{"formula": "amorphous InGaZnO4", "case": "O atom (bonded to 3 In and 1 Zn; 2.42 Å from the defect) at an O vacancy (charge +2; the missing O was bonded to 2 In, 1 Ga and 1 Zn; nearest metals In at 2.3 Å, Zn at 2.4 Å, In at 2.5 Å, Ga at 2.8 Å and Zn at 3.3 Å)", "xc": "HSE06 on r2SCAN geometries", "remark": "such values missed their lab check; a learned potential made the glass", "nuclear quadrupole coupling constant C_Q of ¹⁷O [MHz]": 2.58}